compound & symmetry & system & method & result \\
\hline
anti-ThCr2Si2-type Gd₂BiO₂ & - & +3% [001]/[100] shear strain & r²SCAN & density of states within about 0.2 eV of the Fermi energy 0.127 states/eV per atom; spin polarization around the Fermi energy -3.22 %; highest spin moment of any atom 6.913 μB; E(ε) − E(0) 1.397 meV/atom; shearing stress 0.716 GPa \\
Ca₃LaPd₄ & P4/mmm & - & WC & density of states within about 0.2 eV of the Fermi energy 0.357 states/eV per atom \\